First-principles data

An O atom (bonded to 3 Ga; 3.27 Å from the defect) at interstitial H (charge -1; as a hydroxyl; nearest metals Ga at 2.5 Å, Ga at 2.5 Å, Ga at 2.7 Å, Ga at 3.2 Å and Ga at 3.2 Å) in amorphous Ga2O3 (a-Ga2O3) was studied in LAK on r2SCAN geometries (remark: such values missed their lab check; a learned potential made the glass; metals trap two of the electrons), where its quadrupole coupling C_Q of ¹⁷O equals 5.79 MHz.

Within LAK on r2SCAN geometries, an O atom (bonded to 4 In; 3.64 Å from the defect) at an O vacancy (charge +2; the missing O was bonded to 3 In; nearest metals In at 2.3 Å, In at 2.4 Å, In at 3.3 Å, In at 3.4 Å and In at 4.0 Å) in amorphous In2O3 (a-In2O3) (remark: such values missed their lab check; a learned potential made the glass; includes a lasting rearrangement of the glass) is found to have a quadrupole coupling C_Q of ¹⁷O of -1.89 MHz.

An O atom (bonded to 2 In and 2 Zn; 3.43 Å from the defect) at an O vacancy holding two H (charge +2; as one H on metal and a hydroxyl; the missing O was bonded to 1 In and 2 Zn; nearest metals Zn at 1.9 Å, Zn at 2.0 Å, In at 2.2 Å, Zn at 2.7 Å and Zn at 3.1 Å) in amorphous In-Ga-Zn oxide (In:Ga:Zn = 5:1:6) was studied in HSE06 on r2SCAN geometries (remark: such values missed their lab check; a learned potential made the glass), where its quadrupole coupling C_Q of ¹⁷O equals -3.08 MHz.

An O atom (bonded to 3 In and 1 Zn at 1.94 to 2.35 Å) (the lower in coupling of 2 such) in amorphous InZnO_x (In/Zn = 2/1) (melt-quench model no. 3, without defects) was studied in DFT (r2SCAN) (remark: such values missed their lab check; a learned potential made the glass), where its quadrupole coupling C_Q of ¹⁷O equals 0.55 MHz and its field-gradient asymmetry η equals 0.71.

An O atom (bonded to 4 Ga; 3.81 Å from the defect) at interstitial H (charge +1; as a hydroxyl; nearest metals Ga at 2.4 Å, Ga at 2.5 Å, Ga at 2.6 Å, Ga at 3.0 Å and Ga at 3.4 Å) in amorphous InGaO_x (In/Ga = 1/5) was studied in LAK on r2SCAN geometries (remark: such values missed their lab check; a learned potential made the glass), where its quadrupole coupling C_Q of ¹⁷O equals 2.43 MHz.

Within HSE06 on r2SCAN geometries, an O atom (bonded to 4 In at 2.11 to 2.42 Å) in amorphous InGaZnO_x (In/Ga/Zn molar ratio 10/1/1) (melt-quench model no. 6, without defects) (remark: such values missed their lab check; a learned potential made the glass) is found to have a quadrupole coupling C_Q of ¹⁷O of -2.49 MHz.

Within DFT (r2SCAN), an O atom (bonded to 2 Ga and 1 Zn; 2.78 Å from the defect) at an O vacancy holding two H (charge +2; as one H on metal and a hydroxyl; the missing O was bonded to 2 Ga and 2 Zn; nearest metals Ga at 1.7 Å, Ga at 2.3 Å, Zn at 2.4 Å, Zn at 2.5 Å and Ga at 3.5 Å) in amorphous GaZnO_x (Ga/Zn = 2/1) (remark: such values missed their lab check; a learned potential made the glass) is found to have a quadrupole coupling C_Q of ¹⁷O of 4.71 MHz and a field-gradient asymmetry η of 0.29.

An O atom (bonded to 1 In and 3 Zn; 2.90 Å from the defect) at an O vacancy with one H 2.5 Å away (charge -1; as H on metal; the missing O was bonded to 1 In and 3 Zn; the metals nearest to the vacant site are In at 1.6 Å, Zn at 1.8 Å, Zn at 1.8 Å, Zn at 2.1 Å and In at 3.4 Å) in amorphous In-Zn oxide (In:Zn = 1:2) was studied in HSE06 on r2SCAN geometries (remark: such values missed their lab check; a learned potential made the glass; it may ionize in a larger cell; metals trap two of the electrons, and in HSE06 such forms are almost never as stable as charge +1), where its quadrupole coupling C_Q of ¹⁷O equals 2.98 MHz.